DFT results

crystal; symmetry; functional; remark; result
Mn3Fe2Ge3O12 garnet; -; r²SCAN+U; -; "per-atom electron population of the occupied Mn(3d) states 5.1; mean energy of the filled manganese 3d states measured from the valence band edge -2.01 eV; per-atom electron population of the occupied Fe(3d) states 5.6; mean energy of the filled iron 3d states measured from the valence band edge -5.94 eV; per-atom electron population of the occupied Ge(4s) states 0.5; mean energy of the filled germanium 4s states measured from the valence band edge -7.68 eV"
YCr2Si2; I4/mmm; DFT (r2SCAN); -; average interband dielectric loss factor ε″ over the 800–2500 nm band 19
CaYZnIn; P4mm; DFT (r2SCAN); -; "bulk resistivity times mean free path along the axis where the product is largest 24.7 ×10⁻¹⁶ Ω m²; transport spin polarization -11 %"
CaUNbO6; P-31c; r²SCAN+U; -; volume per atom 14 Å³ per atom
Ti2Ni2IrPdAl2; P-4m2; DFT (r2SCAN); -; magnetization M 0.0 μ_B/atom
Mg6PtIn3; Pnnm; DFT (r2SCAN); -; calculated band gap including spin-orbit coupling 0.00 eV
Ta2Mn21C6; Fmm2; DFT (r2SCAN); -; "zz component of the Ta electric-field-gradient tensor in its principal axis system -1.96 ×10²¹ V/m²; (V_xx − V_yy)/V_zz at the Ta site 0.02; unsigned quadrupole coupling constant (QCC) of Ta 150 MHz; highest Ta NQR frequency 32.1 MHz"
CaZnSnF6; P312; DFT (r2SCAN); -; "n-type DOS effective mass 0.70 m₀; 300 K effective density of conduction-band states N_C 1.5e+19 cm⁻³; gap to the next-higher conduction band 1.73 eV; hole mass 1.4 m₀; effective hole mass for density of states calculations 2.1 m₀; N_V (300 K) 7.5e+19 cm⁻³"
urea (carbamide); P-421m; r²SCAN+rVV10; -; "n-type DOS effective mass 0.76 m₀; 300 K effective density of conduction-band states N_C 1.7e+19 cm⁻³; gap to the next-higher conduction band 0.85 eV; hole mass 5.0 m₀; effective hole mass for density of states calculations 4.9 m₀; N_V (300 K) 2.8e+20 cm⁻³"
La2ScPt4Al3; P-4m2; DFT (r2SCAN); -; "N(E_F) with SOC 0.68 per eV per atom; E_coh (SOC) 5.47 eV atom⁻¹"
DyCoGe; Pnma; DFT (r2SCAN); metallic, and in good metals electrons carry most of the heat; "bulk-to-shear modulus ratio 1.44; speed of longitudinal sound waves 4.45 km s⁻¹; shear-wave speed c_s 2.67 km s⁻¹; average sound velocity 2.95 km s⁻¹; T_D 338 K; amorphous limit of the lattice thermal conductivity 0.80 W m-1 K-1"
CaZnO2; Pna21; hybrid DFT (HSE06); -; calculated E_g 3.8 eV
AmWO4; C2/c; r²SCAN+U; -; E_f -2.7 eV atom⁻¹
AcMnTeO6; Cc; r²SCAN+U; -; "VBM offset between the two spin channels 1.74 eV; energy separation between the spin-up and spin-down conduction band minima 0.85 eV"
NdGeBO5; P21/c; DFT (r2SCAN); -; "single-crystal elastic constant C11 210 GPa; single-crystal elastic constant C12 99.8 GPa; single-crystal elastic constant C13 89.6 GPa; single-crystal elastic constant C22 233 GPa; single-crystal elastic constant C23 98.1 GPa; single-crystal elastic constant C33 238 GPa"
Sr2RhC2; P-3m1; DFT (r2SCAN); -; "L* value 71; CIELAB a* -14; colour coordinate b* 8; metric chroma C*_ab 16"